Computed values

Q: What does HSE06 on r2SCAN geometries give for an In atom (bonded to 6 O at 2.12 to 2.36 Å) in low-density a-InGaZnO₄ model with ρ = 5.24 g·cm⁻³ (defect-free quenched configuration #2) (remark: such values missed their lab check, which had only other elements; a learned potential made the glass)?
A: The ¹¹⁵In C_Q is 105 MHz.

Q: What does r2SCAN with semicore states give for an In atom (bonded to 5 O at 2.00 to 2.32 Å) in amorphous oxide with a metal composition of In:Ga:Zn = 2:1:1 (defect-free quenched configuration #5) (remark: such values missed their lab check, which had only other elements; a learned potential made the glass)?
A: The ¹¹⁵In C_Q is -305 MHz.

Task: estimate the HSE06 on r2SCAN geometries result for an In atom (neighbours O at 2.13, 2.22, 2.24, 2.27 and 2.48 Å; H at 1.74 Å; nearest metal Zn at 3.16 Å; 1.74 Å from the defect) at interstitial H (charge -1; as H on metal; nearest metals In at 1.7 Å, In at 3.1 Å, In at 3.3 Å, Ga at 3.6 Å and Zn at 3.7 Å) in amorphous oxide with a metal composition of In:Ga:Zn = 3:1:2 (remark: such values missed their lab check, which had only other elements; a learned potential made the glass; usually not the lowest form at this charge).
Answer: ¹¹⁵In C_Q -474 MHz and quadrupolar asymmetry parameter ηQ 0.44

Q: What does r2SCAN give for an In atom (bonded to 5 O; 2.84 Å from the defect) at interstitial H (charge +1; as a hydroxyl; nearest metals In at 2.7 Å, In at 2.7 Å, In at 2.7 Å, In at 2.8 Å and In at 2.9 Å) in amorphous In2O3 (remark: such values missed their lab check, which had only other elements; a learned potential made the glass)?
A: The ¹¹⁵In C_Q is -364 MHz and the quadrupolar asymmetry parameter ηQ is 0.23.

Task: estimate the LAK on r2SCAN geometries result for an In atom (bonded to 4 O; 2.97 Å from the defect) at interstitial H (charge -1; as a hydroxyl; nearest metals Zn at 2.5 Å, In at 2.6 Å, In at 2.6 Å, In at 3.0 Å and In at 3.3 Å) in amorphous In-Ga-Zn oxide (In:Ga:Zn = 10:1:1) (remark: such values missed their lab check, which had only other elements; a learned potential made the glass; it may ionize in a larger cell; metals trap two of the electrons, and in HSE06 such forms are almost never as stable as charge +1).
Answer: ¹¹⁵In C_Q -258 MHz

Task: estimate the LAK on r2SCAN geometries result for an In atom (bonded to 5 O at 2.04 to 2.26 Å) in amorphous oxide with a metal composition of In:Ga:Zn = 4:2:3 (defect-free quenched configuration #1) (remark: such values missed their lab check, which had only other elements; a learned potential made the glass).
Answer: ¹¹⁵In C_Q -315 MHz

Task: estimate the HSE06 on r2SCAN geometries result for an In atom (bonded to 4 O at 1.99 to 2.06 Å) in amorphous In-Ga-Zn oxide (In:Ga:Zn = 4:1:1) (defect-free, quenched sample 2) (remark: such values missed their lab check, which had only other elements; a learned potential made the glass).
Answer: ¹¹⁵In C_Q -135 MHz

Task: estimate the r2SCAN result for an In atom (bonded to 6 O at 2.11 to 2.31 Å) in indium zinc oxide (amorphous, 2 In per 1 Zn) (defect-free quenched configuration #1) (remark: such values missed their lab check, which had only other elements; a learned potential made the glass).
Answer: ¹¹⁵In C_Q 234 MHz and quadrupolar asymmetry parameter ηQ 0.61

Task: estimate the LAK on r2SCAN geometries result for an In atom (bonded to 5 O; 3.34 Å from the defect) at an O vacancy (charge +2; the missing O was bonded to 1 In and 2 Ga; nearest metals In at 2.2 Å, Ga at 2.7 Å, Ga at 2.8 Å, In at 3.3 Å and Ga at 3.5 Å) in amorphous oxide with a metal composition of In:Ga:Zn = 1:4:1 (remark: such values missed their lab check, which had only other elements; a learned potential made the glass).
Answer: ¹¹⁵In C_Q -190 MHz

Q: What does r2SCAN give for an In atom (bonded to 5 O at 2.05 to 2.29 Å) in amorphous In-Ga-Zn oxide (In:Ga:Zn = 5:1:3) (defect-free, quenched sample 2) (remark: such values missed their lab check, which had only other elements; a learned potential made the glass)?
A: The ¹¹⁵In C_Q is -278 MHz and the quadrupolar asymmetry parameter ηQ is 0.78.